Calculated properties

r2SCAN predicts that Sr2Ag2Au (space group C2/m) has an energy of formation of -0.46 eV/atom.
r2SCAN predicts that RbSr2IrO5 (space group Immm) has an energy of formation of -2.04 eV/atom.